| Formula | Symmetry | Method | Result |
|---|---|---|---|
| tetragonal BiLi | P4/mmm | Meep, on r²SCAN+rVV10 | wire-grid polarizer extinction ratio at 193 nm 13.3 dB; TM transmittance of the wire-grid polarizer at 193 nm 30 % |
| Mg4V2O9 | P-3c1 | r²SCAN+U | relative weight of four-phonon processes in the scattering of heat-conducting phonons at 300 K (r2SCAN+U Boltzmann transport) 11.5 %; increase in κL for isotopically pure versus natural material at 300 K in r2SCAN+U 1.18 % |